Task: estimate the Boltzmann equation in the hybrid HSE06, with Mg's mass set to 65.4 result for Zn₂MgS₃ (Cmc2₁, No. 36) (temperature: 300, mass of: Mg, mass: 65.4).
Answer: coherence fraction κ_C/κ_L at room temperature (HSE06 phonon BTE, one element's mass changed) 1.06 %, HSE06-BTE ratio of four-phonon to total scattering for heat-conducting modes at room temperature, with the mass of one atomic species altered 18.0 %, κ_L-weighted median phonon MFP at room temperature (HSE06 BTE, one element's atomic mass modified) 281.3 nm, a-axis phonon thermal conductivity κ_ph at room temperature from HSE06 Boltzmann transport with one element's mass artificially changed 24.53 W/(m K), κ_L along b at room temperature (BTE, HSE06, one element's mass modified) 25.61 W/(m K) and lattice thermal conductivity along the c axis at room temperature (BTE, HSE06) with the atomic mass of one element altered 24.85 W/(m K)

Task: estimate the Boltzmann equation in the hybrid HSE06, with Sr's mass set to 40.1 result for SrAlO₄B (Cccm, No. 66) (temperature: 300, mass of: Sr, mass: 40.1).
Answer: coherence fraction κ_C/κ_L at room temperature (HSE06 phonon BTE, one element's mass changed) 20.69 %, HSE06-BTE ratio of four-phonon to total scattering for heat-conducting modes at room temperature, with the mass of one atomic species altered 25.9 %, κ_L-weighted median phonon MFP at room temperature (HSE06 BTE, one element's atomic mass modified) 5.2 nm, a-axis phonon thermal conductivity κ_ph at room temperature from HSE06 Boltzmann transport with one element's mass artificially changed 2.10 W/(m K), κ_L along b at room temperature (BTE, HSE06, one element's mass modified) 1.34 W/(m K) and lattice thermal conductivity along the c axis at room temperature (BTE, HSE06) with the atomic mass of one element altered 3.47 W/(m K)

Task: estimate the Boltzmann equation in the hybrid HSE06, with Hg's mass set to 114.8 result for HgInPSe (R3m) (temperature: 300, mass of: Hg, mass: 114.8).
Answer: coherence fraction κ_C/κ_L at room temperature (HSE06 phonon BTE, one element's mass changed) 1.63 %, HSE06-BTE ratio of four-phonon to total scattering for heat-conducting modes at room temperature, with the mass of one atomic species altered 32.5 %, κ_L-weighted median phonon MFP at room temperature (HSE06 BTE, one element's atomic mass modified) 27.0 nm, a-axis phonon thermal conductivity κ_ph at room temperature from HSE06 Boltzmann transport with one element's mass artificially changed 4.00 W/(m K), κ_L along b at room temperature (BTE, HSE06, one element's mass modified) 4.00 W/(m K) and lattice thermal conductivity along the c axis at room temperature (BTE, HSE06) with the atomic mass of one element altered 2.95 W/(m K)

Q: What does Boltzmann equation in the hybrid HSE06, with Si's mass set to 72.6 give for Bi2SiO5 (Cmc21) (temperature: 300, mass of: Si, mass: 72.6)?
A: The coherence fraction κ_C/κ_L at room temperature (HSE06 phonon BTE, one element's mass changed) is 25.49 %, the HSE06-BTE ratio of four-phonon to total scattering for heat-conducting modes at room temperature, with the mass of one atomic species altered is 21.9 %, the κ_L-weighted median phonon MFP at room temperature (HSE06 BTE, one element's atomic mass modified) is 3.8 nm, the a-axis phonon thermal conductivity κ_ph at room temperature from HSE06 Boltzmann transport with one element's mass artificially changed is 1.09 W/(m K), the κ_L along b at room temperature (BTE, HSE06, one element's mass modified) is 1.47 W/(m K) and the lattice thermal conductivity along the c axis at room temperature (BTE, HSE06) with the atomic mass of one element altered is 2.64 W/(m K).

Q: What does Boltzmann equation in the hybrid HSE06, with O's mass set to 127.6 give for CuTmO₂ (R3̄m, No. 166) (temperature: 300, grain: 20, mass of: O, mass: 127.6)?
A: The coherence fraction κ_C/κ_L at room temperature (HSE06 phonon BTE, one element's mass changed) is 1.00 %, the HSE06-BTE ratio of four-phonon to total scattering for heat-conducting modes at room temperature, with the mass of one atomic species altered is 9.0 %, the κ_L-weighted median phonon MFP at room temperature (HSE06 BTE, one element's atomic mass modified) is 59.4 nm, the a-axis phonon thermal conductivity κ_ph at room temperature from HSE06 Boltzmann transport with one element's mass artificially changed is 11.97 W/(m K), the κ_L along b at room temperature (BTE, HSE06, one element's mass modified) is 11.97 W/(m K) and the lattice thermal conductivity along the c axis at room temperature (BTE, HSE06) with the atomic mass of one element altered is 15.68 W/(m K).

Task: estimate the Boltzmann equation in the hybrid HSE06, with Sr's mass set to 40.1 result for strontium pyrotantalate (Sr₂Ta₂O₇) (Fd3̄m, No. 227) (temperature: 300, mass of: Sr, mass: 40.1).
Answer: coherence fraction κ_C/κ_L at room temperature (HSE06 phonon BTE, one element's mass changed) 14.66 %, HSE06-BTE ratio of four-phonon to total scattering for heat-conducting modes at room temperature, with the mass of one atomic species altered 16.0 %, κ_L-weighted median phonon MFP at room temperature (HSE06 BTE, one element's atomic mass modified) 11.0 nm, a-axis phonon thermal conductivity κ_ph at room temperature from HSE06 Boltzmann transport with one element's mass artificially changed 4.64 W/(m K), κ_L along b at room temperature (BTE, HSE06, one element's mass modified) 4.64 W/(m K) and lattice thermal conductivity along the c axis at room temperature (BTE, HSE06) with the atomic mass of one element altered 4.64 W/(m K)

Q: What does Boltzmann equation in the hybrid HSE06, with Ta's mass set to 48 give for anosovite-type tritantalum pentanitride (temperature: 300, mass of: Ta, mass: 48.0)?
A: The coherence fraction κ_C/κ_L at room temperature (HSE06 phonon BTE, one element's mass changed) is 4.00 %, the HSE06-BTE ratio of four-phonon to total scattering for heat-conducting modes at room temperature, with the mass of one atomic species altered is 5.0 %, the κ_L-weighted median phonon MFP at room temperature (HSE06 BTE, one element's atomic mass modified) is 82.5 nm, the a-axis phonon thermal conductivity κ_ph at room temperature from HSE06 Boltzmann transport with one element's mass artificially changed is 19.39 W/(m K), the κ_L along b at room temperature (BTE, HSE06, one element's mass modified) is 15.65 W/(m K) and the lattice thermal conductivity along the c axis at room temperature (BTE, HSE06) with the atomic mass of one element altered is 18.91 W/(m K).

Q: What does Boltzmann equation in the hybrid HSE06, with Au's mass set to 63.5 give for Au₂MgO₄ (I4₁/amd, No. 141) (temperature: 300, mass of: Au, mass: 63.5)?
A: The coherence fraction κ_C/κ_L at room temperature (HSE06 phonon BTE, one element's mass changed) is 2.19 %, the HSE06-BTE ratio of four-phonon to total scattering for heat-conducting modes at room temperature, with the mass of one atomic species altered is 9.8 %, the κ_L-weighted median phonon MFP at room temperature (HSE06 BTE, one element's atomic mass modified) is 61.9 nm, the a-axis phonon thermal conductivity κ_ph at room temperature from HSE06 Boltzmann transport with one element's mass artificially changed is 42.70 W/(m K), the κ_L along b at room temperature (BTE, HSE06, one element's mass modified) is 42.70 W/(m K) and the lattice thermal conductivity along the c axis at room temperature (BTE, HSE06) with the atomic mass of one element altered is 5.81 W/(m K).

Task: estimate the Boltzmann equation in the hybrid HSE06, with P's mass set to 121.8 result for Al₂SbP (I4̄2d, No. 122) (temperature: 300, mass of: P, mass: 121.8).
Answer: coherence fraction κ_C/κ_L at room temperature (HSE06 phonon BTE, one element's mass changed) 0.38 %, HSE06-BTE ratio of four-phonon to total scattering for heat-conducting modes at room temperature, with the mass of one atomic species altered 22.5 %, κ_L-weighted median phonon MFP at room temperature (HSE06 BTE, one element's atomic mass modified) 249.1 nm, a-axis phonon thermal conductivity κ_ph at room temperature from HSE06 Boltzmann transport with one element's mass artificially changed 62.36 W/(m K), κ_L along b at room temperature (BTE, HSE06, one element's mass modified) 62.36 W/(m K) and lattice thermal conductivity along the c axis at room temperature (BTE, HSE06) with the atomic mass of one element altered 55.07 W/(m K)

Task: estimate the Boltzmann equation in the hybrid HSE06, with Ag's mass set to 63.5 result for GaCo₄AgSe₈ (F4̄3m, No. 216) (temperature: 300, mass of: Ag, mass: 63.5).
Answer: coherence fraction κ_C/κ_L at room temperature (HSE06 phonon BTE, one element's mass changed) 2.30 %, HSE06-BTE ratio of four-phonon to total scattering for heat-conducting modes at room temperature, with the mass of one atomic species altered 3.7 %, κ_L-weighted median phonon MFP at room temperature (HSE06 BTE, one element's atomic mass modified) 149.9 nm, a-axis phonon thermal conductivity κ_ph at room temperature from HSE06 Boltzmann transport with one element's mass artificially changed 10.50 W/(m K), κ_L along b at room temperature (BTE, HSE06, one element's mass modified) 10.50 W/(m K) and lattice thermal conductivity along the c axis at room temperature (BTE, HSE06) with the atomic mass of one element altered 10.50 W/(m K)

Q: What does Boltzmann equation in the hybrid HSE06, with Si's mass set to 72.6 give for Mo₂SiO₈ (P2/c, No. 13) (temperature: 300, mass of: Si, mass: 72.6)?
A: The coherence fraction κ_C/κ_L at room temperature (HSE06 phonon BTE, one element's mass changed) is 7.01 %, the HSE06-BTE ratio of four-phonon to total scattering for heat-conducting modes at room temperature, with the mass of one atomic species altered is 3.0 %, the κ_L-weighted median phonon MFP at room temperature (HSE06 BTE, one element's atomic mass modified) is 51.1 nm, the a-axis phonon thermal conductivity κ_ph at room temperature from HSE06 Boltzmann transport with one element's mass artificially changed is 7.52 W/(m K), the κ_L along b at room temperature (BTE, HSE06, one element's mass modified) is 6.48 W/(m K) and the lattice thermal conductivity along the c axis at room temperature (BTE, HSE06) with the atomic mass of one element altered is 9.69 W/(m K).

Task: estimate the Boltzmann equation in the hybrid HSE06, with Mg's mass set to 65.4 result for Al₂MgGeN₄ (I4̄2m, No. 121) (temperature: 300, mass of: Mg, mass: 65.4).
Answer: coherence fraction κ_C/κ_L at room temperature (HSE06 phonon BTE, one element's mass changed) 0.16 %, HSE06-BTE ratio of four-phonon to total scattering for heat-conducting modes at room temperature, with the mass of one atomic species altered 1.7 %, κ_L-weighted median phonon MFP at room temperature (HSE06 BTE, one element's atomic mass modified) 269.6 nm, a-axis phonon thermal conductivity κ_ph at room temperature from HSE06 Boltzmann transport with one element's mass artificially changed 84.14 W/(m K), κ_L along b at room temperature (BTE, HSE06, one element's mass modified) 84.14 W/(m K) and lattice thermal conductivity along the c axis at room temperature (BTE, HSE06) with the atomic mass of one element altered 73.21 W/(m K)

Task: estimate the Boltzmann equation in the hybrid HSE06, with S's mass set to 12 result for zinc-blende cadmium(II) sulfide (F4̄3m, No. 216) (temperature: 300, mass of: S, mass: 12.0).
Answer: coherence fraction κ_C/κ_L at room temperature (HSE06 phonon BTE, one element's mass changed) 1.00 %, HSE06-BTE ratio of four-phonon to total scattering for heat-conducting modes at room temperature, with the mass of one atomic species altered 24.0 %, κ_L-weighted median phonon MFP at room temperature (HSE06 BTE, one element's atomic mass modified) 360.6 nm, a-axis phonon thermal conductivity κ_ph at room temperature from HSE06 Boltzmann transport with one element's mass artificially changed 19.35 W/(m K), κ_L along b at room temperature (BTE, HSE06, one element's mass modified) 19.35 W/(m K) and lattice thermal conductivity along the c axis at room temperature (BTE, HSE06) with the atomic mass of one element altered 19.35 W/(m K)

Task: estimate the Boltzmann equation in the hybrid HSE06, with Se's mass set to 200.6 result for Al₂Zn₃SeS₅ (R3, No. 146) (temperature: 300, mass of: Se, mass: 200.6).
Answer: coherence fraction κ_C/κ_L at room temperature (HSE06 phonon BTE, one element's mass changed) 1.83 %, HSE06-BTE ratio of four-phonon to total scattering for heat-conducting modes at room temperature, with the mass of one atomic species altered 8.2 %, κ_L-weighted median phonon MFP at room temperature (HSE06 BTE, one element's atomic mass modified) 252.4 nm, a-axis phonon thermal conductivity κ_ph at room temperature from HSE06 Boltzmann transport with one element's mass artificially changed 7.12 W/(m K), κ_L along b at room temperature (BTE, HSE06, one element's mass modified) 7.12 W/(m K) and lattice thermal conductivity along the c axis at room temperature (BTE, HSE06) with the atomic mass of one element altered 6.79 W/(m K)

Task: estimate the Boltzmann equation in the hybrid HSE06, with Se's mass set to 32.1 result for La₄O₄Se₂S (Amm2, No. 38) (temperature: 300, mass of: Se, mass: 32.1).
Answer: coherence fraction κ_C/κ_L at room temperature (HSE06 phonon BTE, one element's mass changed) 5.53 %, HSE06-BTE ratio of four-phonon to total scattering for heat-conducting modes at room temperature, with the mass of one atomic species altered 6.5 %, κ_L-weighted median phonon MFP at room temperature (HSE06 BTE, one element's atomic mass modified) 20.4 nm, a-axis phonon thermal conductivity κ_ph at room temperature from HSE06 Boltzmann transport with one element's mass artificially changed 4.59 W/(m K), κ_L along b at room temperature (BTE, HSE06, one element's mass modified) 6.02 W/(m K) and lattice thermal conductivity along the c axis at room temperature (BTE, HSE06) with the atomic mass of one element altered 2.40 W/(m K)

Task: estimate the Boltzmann equation in the hybrid HSE06, with Ge's mass set to 28.1 result for Mg2GeO4 (Fd-3m) (temperature: 300, mass of: Ge, mass: 28.1).
Answer: coherence fraction κ_C/κ_L at room temperature (HSE06 phonon BTE, one element's mass changed) 2.53 %, HSE06-BTE ratio of four-phonon to total scattering for heat-conducting modes at room temperature, with the mass of one atomic species altered 3.9 %, κ_L-weighted median phonon MFP at room temperature (HSE06 BTE, one element's atomic mass modified) 69.8 nm, a-axis phonon thermal conductivity κ_ph at room temperature from HSE06 Boltzmann transport with one element's mass artificially changed 38.50 W/(m K), κ_L along b at room temperature (BTE, HSE06, one element's mass modified) 38.50 W/(m K) and lattice thermal conductivity along the c axis at room temperature (BTE, HSE06) with the atomic mass of one element altered 38.50 W/(m K)

Task: estimate the Boltzmann equation in the hybrid HSE06, with O's mass set to 45 result for wurtzite cadmium(II) oxide (temperature: 300, mass of: O, mass: 45.0).
Answer: coherence fraction κ_C/κ_L at room temperature (HSE06 phonon BTE, one element's mass changed) 0.47 %, HSE06-BTE ratio of four-phonon to total scattering for heat-conducting modes at room temperature, with the mass of one atomic species altered 14.2 %, κ_L-weighted median phonon MFP at room temperature (HSE06 BTE, one element's atomic mass modified) 44.7 nm, a-axis phonon thermal conductivity κ_ph at room temperature from HSE06 Boltzmann transport with one element's mass artificially changed 14.21 W/(m K), κ_L along b at room temperature (BTE, HSE06, one element's mass modified) 14.21 W/(m K) and lattice thermal conductivity along the c axis at room temperature (BTE, HSE06) with the atomic mass of one element altered 16.52 W/(m K)

Task: estimate the Boltzmann equation in the hybrid HSE06, with Sr's mass set to 137.3 result for SrCu2O2 (I41/amd) (temperature: 300, mass of: Sr, mass: 137.3).
Answer: coherence fraction κ_C/κ_L at room temperature (HSE06 phonon BTE, one element's mass changed) 16.66 %, HSE06-BTE ratio of four-phonon to total scattering for heat-conducting modes at room temperature, with the mass of one atomic species altered 19.2 %, κ_L-weighted median phonon MFP at room temperature (HSE06 BTE, one element's atomic mass modified) 9.9 nm, a-axis phonon thermal conductivity κ_ph at room temperature from HSE06 Boltzmann transport with one element's mass artificially changed 1.91 W/(m K), κ_L along b at room temperature (BTE, HSE06, one element's mass modified) 1.91 W/(m K) and lattice thermal conductivity along the c axis at room temperature (BTE, HSE06) with the atomic mass of one element altered 1.94 W/(m K)

Task: estimate the Boltzmann equation in the hybrid HSE06, with Mg's mass set to 141 result for magnesium orthotellurate (Mg₃TeO₆) (R3̄, No. 148) (temperature: 300, mass of: Mg, mass: 141.0).
Answer: coherence fraction κ_C/κ_L at room temperature (HSE06 phonon BTE, one element's mass changed) 6.86 %, HSE06-BTE ratio of four-phonon to total scattering for heat-conducting modes at room temperature, with the mass of one atomic species altered 8.3 %, κ_L-weighted median phonon MFP at room temperature (HSE06 BTE, one element's atomic mass modified) 68.4 nm, a-axis phonon thermal conductivity κ_ph at room temperature from HSE06 Boltzmann transport with one element's mass artificially changed 5.86 W/(m K), κ_L along b at room temperature (BTE, HSE06, one element's mass modified) 5.86 W/(m K) and lattice thermal conductivity along the c axis at room temperature (BTE, HSE06) with the atomic mass of one element altered 5.26 W/(m K)

Task: estimate the Boltzmann equation in the hybrid HSE06, with Mg's mass set to 195 result for MgPt3O6 (Cmmm) (temperature: 300, mass of: Mg, mass: 195.0).
Answer: coherence fraction κ_C/κ_L at room temperature (HSE06 phonon BTE, one element's mass changed) 0.92 %, HSE06-BTE ratio of four-phonon to total scattering for heat-conducting modes at room temperature, with the mass of one atomic species altered 7.7 %, κ_L-weighted median phonon MFP at room temperature (HSE06 BTE, one element's atomic mass modified) 42.1 nm, a-axis phonon thermal conductivity κ_ph at room temperature from HSE06 Boltzmann transport with one element's mass artificially changed 17.59 W/(m K), κ_L along b at room temperature (BTE, HSE06, one element's mass modified) 13.23 W/(m K) and lattice thermal conductivity along the c axis at room temperature (BTE, HSE06) with the atomic mass of one element altered 28.92 W/(m K)

Task: estimate the Boltzmann equation in the hybrid HSE06, with Te's mass set to 300 result for CuMgInTe3 (Cm) (temperature: 300, mass of: Te, mass: 300.0).
Answer: coherence fraction κ_C/κ_L at room temperature (HSE06 phonon BTE, one element's mass changed) 0.48 %, HSE06-BTE ratio of four-phonon to total scattering for heat-conducting modes at room temperature, with the mass of one atomic species altered 19.3 %, κ_L-weighted median phonon MFP at room temperature (HSE06 BTE, one element's atomic mass modified) 209.8 nm, a-axis phonon thermal conductivity κ_ph at room temperature from HSE06 Boltzmann transport with one element's mass artificially changed 6.06 W/(m K), κ_L along b at room temperature (BTE, HSE06, one element's mass modified) 7.65 W/(m K) and lattice thermal conductivity along the c axis at room temperature (BTE, HSE06) with the atomic mass of one element altered 6.01 W/(m K)